Simulation summary

Formula & Symmetry & Theory & Result \\
\hline
Ag8Zn & I4/mmm & DFT (r2SCAN) & absorption cross section per unit volume of a small sphere in water from 400 to 700 nm 51 μm²/μm³; absorption cross section per unit volume of a small sphere in water from 700 to 1350 nm 0.53 μm²/μm³ \\
Mg$_5$VRh$_6$ & Cmmm, orthorhombic & DFT (r2SCAN) & Im ε$_{inter}$ at ħω = 0.5 eV 67; Im ε$_{inter}$ at ħω = 0.75 eV 39; Im ε$_{inter}$ at ħω = 1 eV 25; Im ε$_{inter}$ at ħω = 1.25 eV 24; Im ε$_{inter}$ at ħω = 1.5 eV 26; Im ε$_{inter}$ at ħω = 2 eV 27 \\
NaZn2GaO4 & I-42m & DFT (r2SCAN) & electron DOS mass m$_{de}$ 0.28 m_e; N$_c$ at room temperature 3.6e+18 cm⁻³; gap to the next-higher conduction band 4.25 eV; m$_h$* 1.5 m_e; hole DOS effective mass 1.5 m_e; effective density of states at the valence band edge at room temperature 4.7e+19 cm⁻³ \\
Mg$_4$NiO$_5$ & C2/m, monoclinic & r²SCAN+U & m$_e$* along b 2.9 m_e; effective mass of electrons at an angle of 15° to the normal of the ab plane 9.5 m_e; electron mass 15° off the a-axis 13 m_e \\
CuZnAl & P2$_1$/m, monoclinic & DFT (r2SCAN) & average Cu Bader charge -0.76 e; average Zn Bader charge -0.34 e; average Al Bader charge 1.10 e \\
Mn$_3$CoSi & P2$_1$3, cubic & DFT (r2SCAN) & m(Co) 0.53 Bohr magnetons; m(Si) -0.06 Bohr magnetons \\
LiNiPaS$_3$ & P2$_1$/m, monoclinic & r²SCAN shifted to the HSE06 gap & refractive index n (λ → ∞) 3.82; high-frequency dielectric constant ε$_∞$ 14.6; real part of the complex refractive index at 589 nm 2.97; long-wavelength birefringence 0.830; Δn at 589 nm 0.513; direct absorption onset at α = 1 μm⁻¹ 0.77 eV \\
Ba$_3$Pt$_2$Ga$_2$ & Immm, orthorhombic & DFT (r2SCAN) & V/N 29.4 Å³ per atom \\
Sn$_4$PoSe$_3$ & Pm, monoclinic & r²SCAN+rVV10 & computed electronic band gap 0.47 eV \\
TiMo$_2$S$_4$ & C2/m, monoclinic & DFT (r2SCAN) & partial DOS of Ti 3d states at E$_F$ per eV and Ti atom 0.63; partial DOS of Mo 4d states at E$_F$ per eV and Mo atom 0.33; partial DOS of S 3p states at E$_F$ per eV and S atom 0.054 \\
CoAs2O4 & P42/m & r²SCAN+U & magnetic moment per atom 0.00 μ_B/atom \\
Mg$_2$Pt$_5$Ge & Pbam, orthorhombic & DFT (r2SCAN) & spectral width of the hyperbolic regime 0.00 eV; interband ε$_2$ averaged over 800–2500 nm 45 \\
Ti$_2$(SO$_4$)$_3$ & P-1, triclinic & r²SCAN+U & electron DOS mass m$_{de}$ 8.0 m_e; N$_c$ at room temperature 5.7e+20 cm⁻³; separation between the lowest conduction band and the next one of the same spin 0.00 eV; opposite-spin CB edge relative to the overall CB minimum 0.66 eV; m$_h$* 11 m_e; hole DOS effective mass 6.8 m_e \\
KAgP2O6 & P21/c & DFT (r2SCAN) & K 3p orbital occupancy per atom 6.0; band center ε_3p − E$_{VBM}$ of occupied K states -11.97 eV; Ag 4d orbital occupancy per atom 9.9; band center ε_4d − E$_{VBM}$ of occupied Ag states -0.91 eV; P 3p orbital occupancy per atom 1.1; band center ε_3p − E$_{VBM}$ of occupied P states -6.59 eV \\
CmPo$_2$O$_5$Br & I4/mmm, tetragonal & DFT (r2SCAN) & E$_{form}$ -1.76 eV per atom \\
BaAuGa$_2$Ge & I4mm, tetragonal & DFT (r2SCAN) & absorption cross section per unit volume of a small sphere in water from 400 to 700 nm 14 μm²/μm³; absorption cross section per unit volume of a small sphere in water from 700 to 1350 nm 6.3 μm²/μm³ \\